Calculations on an O atom (bonded to 1 Ga and 3 Zn; 2.68 Å from the defect) at an O vacancy (charge 0; the missing O was bonded to 2 Ga and 1 Zn; nearest metals Ga at 1.5 Å, Ga at 1.5 Å, Zn at 2.1 Å, Zn at 3.0 Å and Zn at 3.4 Å) in amorphous gallium zinc oxide with an atomic Ga:Zn ratio of 1:5 with HSE06 on r²SCAN geometries (remark: such values missed their lab check; a learned potential made the glass) yield a ¹⁷O quadrupole coupling C_Q (eQV_zz/h) of 2.79 MHz. With RPBE//r²SCAN+rVV10, we obtain for the reaction (O)2Zr(NMe2)2* + H2O → (O)2Zr(NMe2)(OH)* + HNMe2 (co-reactant's ligand exchange; following O-H* + Zr(NMe2)4 → O-Zr(NMe2)3* + HNMe2 and then O-H* + O-Zr(NMe2)3* → (O)2Zr(NMe2)2* + HNMe2; the grafted Zr is bonded to two O and one OH of the surface) on amorphous SiO2 with 4.1 OH per nm² (1.45 nm² cell) (remark: r2SCAN+rVV10 missed its lab check on barriers; a barrierless path may exist; one patch of a glass that a learned potential made) an intrinsic activation energy (adsorbed state to transition state) of 0.77 eV, an energy of the activated complex with the isolated reactants taken as zero of 0.32 eV, an E(TS) − E(adsorbed products) of 1.72 eV and an overall barrier for reaction and desorption, taken as the largest uphill energy difference from any earlier to any later state of 0.77 eV. With PBEsol ΔSCF on r²SCAN+rVV10 geometries, we obtain for a Cl atom (bonded to Mo; Cl-Mo 2.25 Å; one of 2 alike) of intact adsorbed MoOCl4 on H-terminated Si(100)-(2×1) (one H per dimer atom) (surface coverage 0.85 nm⁻²) (remark: not checked against measurements; partly dissociated, with a bond stretched by over 18%; at best metastable, as a reacted form is lower; a bond of the surface opens; less sure, as electrons probably drifted into a level that the hole pulls down) a ΔBE(Cl 2p3/2) vs. Cl bonded to Mo in MoOCl4(g) of -2.32 eV. With r2SCAN, we obtain for interstitial H near the interface of amorphous Y2O3 on amorphous SiO2 (3.8 Å into the amorphous Y2O3 from interface 1, bonded to 1 O at charge +2, bonded to 3 Y at charge -1, Fermi level at the VBM of amorphous Y2O3, against H2 molecules) (remark: one site in one model; its depth differs with its charge; not checked against measurements) a formation energy for a defect charge of -1 of 2.21 eV. With harmonic transition-state theory on optB88-vdW//rev-vdW-DF2, we obtain for the reaction Ru(cymene)(tmm)* → Ru(cyclo[C(C(CH3)2)CHCHC(CH3)CHCH])(tmm)* + H* on Ru(0001) precovered with 10.1 H per nm² (1.59 nm² cell, cymene: p-cymene, tmm: trimethylenemethane) (remark: the same calculation in rev-vdW-DF2 missed its lab check on clean surfaces' barriers; the search may have missed a lower arrangement of the layer; any barrier to entering the layer is left out; may be too fast, as any rise to the separated fragments isn't counted) a base-10 logarithm of the reaction probability per incident gas molecule at 300 °C, if not blocked by the layer of 0.0. With LAK with a full core hole on r²SCAN geometries, we obtain for an O atom (neighbours Zn at 1.98 Å (which has 5 O), Zn at 2.03 Å (4 O), In at 2.18 Å (6 O), In at 2.25 Å (6 O)) in amorphous phase of In-Ga-Zn-O with 5:1:6 cation stoichiometry (defect-free, melt-quenched sample 7, broadened by 1 eV, energy scale aligned to the experimental peak of ZnO) (remark: not checked against measurements; a learned potential made the glass) an O K-edge absorption cross section at the 1st of 3 peaks of 1.15 Mb, an O K-edge XAS peak cross-section (peak 2 of 3) of 0.82 Mb and an absolute height of the 3rd of 3 oxygen K-edge absorption peaks of 0.47 Mb. Calculations on the gas-phase dissociative electron attachment e⁻ + CrO2(OH)(OtBu) → CrO2(OH) + OtBu⁻ with PBE0-D3(BJ)//ωB97X-D3(BJ) (remark: not checked against measurements; the double hybrid and the other functionals disagree) yield a thermodynamic threshold (T = 0 K) of 1.35 eV. With ωB97M-V/C-PCM//B3LYP-D4, we obtain for the aqueous cleavage of the Si-N bond of Si(OH)3-NH2 (a cluster model of silicon nitride) by OH⁻ (2 further explicit waters, etchant at 1 mol/L, associative path) (remark: this method missed its lab check; the change with temperature is unreliable; ωB97M-V's Si-N barriers are far below those from measured etch rates) a log10 of the per-bond transition state theory rate in s⁻¹ at 80 °C in 1 M etchant of 7.2.